Computed values

compound; space group; case; method; remark; result
monoclinic HfO2; P2_1/c; point defect C_O, charge +3, at a 3-fold site of O, C1 symmetry, local vibrational mode: the 2nd highest of 2, an asymmetric O-C-O stretch; DFT (r2SCAN); its lab check passed, but had no case like this; "harmonic isotope shift ν(¹³C) − ν(¹²C) for substitution of the defect C atom -23.0 cm⁻¹; Δω_harm (¹⁶O → ¹⁸O at an O site 1.41 Å from the defect C) -13.3 cm⁻¹"
Si; -; C_Si–Au_Si pair, charge +1, Cs but nearly C3v symmetry, local vibrational mode: the 2nd highest of 2; DFT (r2SCAN); -; harmonic isotope shift ν(¹³C) − ν(¹²C) for substitution of the defect C atom -18.8 cm⁻¹
ZnGaInO4; P2/m; Si_Ga–Al_Ga pair, Ga and Zn ordered in rows, charge +1, C1 but nearly Cs symmetry, local vibrational mode: the highest of 6, mainly a stretch of O-Si; DFT (r2SCAN); its lab check passed, but had no case like this; "²⁸Si→³⁰Si isotope shift of the harmonic frequency for the defect's Si atom -12.2 cm⁻¹; Δω_harm (¹⁶O → ¹⁸O at an O site 1.63 Å from the defect Si) -24.8 cm⁻¹"
InP; -; H_i–Va_In pair, charge -2, C3v symmetry, local vibrational mode: the 3rd highest of 3, mostly of atoms other than the defect's H, in a phonon gap; DFT (r2SCAN); its lab check passed, but had no case like this; "harmonic frequency shift on replacing the defect's hydrogen with deuterium -2.2 cm⁻¹; harmonic H/D frequency ratio with the defect's H replaced by D 1.010"
sapphire (Al2O3); -; C_O–C_Al pair, charge -1, C1 symmetry, local vibrational mode: the 3rd highest of 3; DFT (r2SCAN); "its lab check passed, but had no case like this; may lie within the host's longitudinal optical band"; Δω_harm (¹²C→¹³C at both defect C atoms) -9.2 cm⁻¹
alpha-quartz SiO2; -; Cu_i–C_Si pair, charge +1, C2 symmetry, local vibrational mode: the 4th highest of 4, in a phonon gap; DFT (r2SCAN); "its lab check passed, but had no case like this; the structure may be metastable in r2SCAN"; harmonic isotope shift ν(¹³C) − ν(¹²C) for substitution of the defect C atom -17.3 cm⁻¹
monoclinic Ga2O3; -; N_O–C_O pair, charge +3, at a 3-fold site of O, C1 symmetry, local vibrational mode: the highest of 2, shared by the defect's C and N; DFT (r2SCAN); "its lab check passed, but had no case like this; the structure may be metastable in r2SCAN"; "harmonic wavenumber shift Δν for ¹⁵N-for-¹⁴N substitution at the defect's nitrogen atom -21.4 cm⁻¹; harmonic isotope shift ν(¹³C) − ν(¹²C) for substitution of the defect C atom -32.6 cm⁻¹"
CuAu-type In0.5Ga0.5As; -; point defect H_i, In and Ga in alternate (001) planes (the real alloy is mostly random), charge +1, Cs symmetry, local vibrational mode: the 3rd highest of 3, a bend or wag of H across its bond to As; DFT (r2SCAN); less sure, as it changed much in a smaller cell; "harmonic frequency shift on replacing the defect's hydrogen with deuterium -107.2 cm⁻¹; harmonic H/D frequency ratio with the defect's H replaced by D 1.356"
ordered Hf0.5Zr0.5O2; Pc; H_i–Va_Zr pair, polar orthorhombic phase, Hf and Zr in alternate (001) planes, charge -3, C1 symmetry, local vibrational mode: the highest of 2, mainly a stretch of O-H; DFT (r2SCAN); -; "harmonic frequency shift on replacing the defect's hydrogen with deuterium -1009.9 cm⁻¹; harmonic H/D frequency ratio with the defect's H replaced by D 1.374; Δω_harm (¹⁶O → ¹⁸O at an O site 0.97 Å from the defect H) -12.0 cm⁻¹"
4H-SiC; -; C_i–C_i pair, 4H polytype, charge +2, Cs symmetry, local vibrational mode: the highest of 4, shared by the defect's C and C; DFT (r2SCAN); -; "Δω_harm (¹²C→¹³C at both defect C atoms) -64.4 cm⁻¹; harmonic frequency shift on substituting ¹³C for ¹²C at a neighbouring site 1.36 Å from the defect C atom -6.3 cm⁻¹"
beta-Si3N4; P63/m; B on Si's site next to C on Si's site, charge +1, Cs symmetry, local vibrational mode: the 2nd highest of 4 found about its light atoms; DFT (r2SCAN); further local modes may be missing; harmonic isotope shift ν(¹³C) − ν(¹²C) for substitution of the defect C atom -28.6 cm⁻¹
monoclinic ZrO2; P2_1/c; H_i–Al_Zr pair, charge 0, C1 symmetry, local vibrational mode: the 2nd highest of 2, a bend or wag of H across its bond to O; DFT (r2SCAN); -; Δω_harm (¹⁶O → ¹⁸O at an O site 0.97 Å from the defect H) -1.1 cm⁻¹
c-BN; -; point defect N_i, charge -1, D2d symmetry, local vibrational mode: the highest of 2, mainly a stretch of N-N; DFT (r2SCAN); -; "harmonic wavenumber shift Δν for ¹⁵N-for-¹⁴N substitution at the defect's nitrogen atom -26.4 cm⁻¹; ¹⁴N → ¹⁵N isotope shift of the harmonic frequency for an N atom 1.31 Å from the defect N atom -26.4 cm⁻¹"
2H-MoS2; -; point defect H_i, 2H polytype, at the measured lattice, charge -1, Cs symmetry, local vibrational mode: the highest of 3, mainly a stretch of S-H; DFT (r2SCAN); rough, as the stretch pulls hard on its neighbours; "harmonic frequency shift on replacing the defect's hydrogen with deuterium -514.8 cm⁻¹; harmonic H/D frequency ratio with the defect's H replaced by D 1.398; harmonic isotope shift for ³²S → ³⁴S at an S atom 1.43 Å from the defect's H -1.2 cm⁻¹"
rutile TiO2; P4_2/mnm; H_i–H_i pair, charge +2, C1 symmetry, local vibrational mode: the 4th highest of 4, a bend or wag of H across its bond to O; DFT (r2SCAN); the perfect host has unstable modes in r2SCAN; Δω_harm (¹⁶O → ¹⁸O at an O site 0.98 Å from the defect H) -1.4 cm⁻¹
ZnO; -; H_i–Va_Zn pair, charge -1, Cs symmetry, local vibrational mode: the 4th highest of 5 found about its light atoms, mostly of atoms other than the defect's H, in a phonon gap; DFT (r2SCAN); "its lab check passed, but had no case like this; further local modes may be missing"; "harmonic frequency shift on replacing the defect's hydrogen with deuterium -7.3 cm⁻¹; harmonic H/D frequency ratio with the defect's H replaced by D 1.020; Δω_harm (¹⁶O → ¹⁸O at an O site 0.98 Å from the defect H) -12.7 cm⁻¹"
GaN; -; point defect P_Ga, charge +2, C3v symmetry, local vibrational mode: the 2nd highest of 5, mainly a stretch of N-P, degenerate; DFT (r2SCAN); -; harmonic ¹⁴N → ¹⁵N isotope shift for an N atom 1.70 Å from the defect P atom -15.2 cm⁻¹
C; Fd-3m; interstitial N, charge +1, C2 but nearly C2v symmetry, local vibrational mode: the 3rd highest of 3; DFT (r2SCAN); -; harmonic wavenumber shift Δν for ¹⁵N-for-¹⁴N substitution at the defect's nitrogen atom -19.1 cm⁻¹
rutile SnO2; P4_2/mnm; H_i–Va_Sn pair, charge -3, C1 but nearly Cs symmetry, local vibrational mode: the highest of 3 found about its light atoms, mainly a stretch of O-H; DFT (r2SCAN); further local modes may be missing; "harmonic frequency shift on replacing the defect's hydrogen with deuterium -951.3 cm⁻¹; harmonic H/D frequency ratio with the defect's H replaced by D 1.374; Δω_harm (¹⁶O → ¹⁸O at an O site 0.98 Å from the defect H) -11.4 cm⁻¹"
AlN; -; H_i–Ti_Al pair, charge 0, Cs symmetry, local vibrational mode: the highest of 3, mainly a stretch of Ti-H; DFT (r2SCAN); -; "harmonic frequency shift on replacing the defect's hydrogen with deuterium -521.3 cm⁻¹; harmonic H/D frequency ratio with the defect's H replaced by D 1.398"
zinc-blende BAs; -; H_i–H_i pair, charge 0, C3v symmetry, local vibrational mode: the 3rd highest of 6, a bend or wag of H across its bond to B, 2-fold degenerate; DFT (r2SCAN); the cell may be too small; "isotope shift of the harmonic frequency on replacing both H atoms of the defect with D -321.7 cm⁻¹; harmonic H/D frequency ratio with both H atoms of the defect replaced by D 1.393"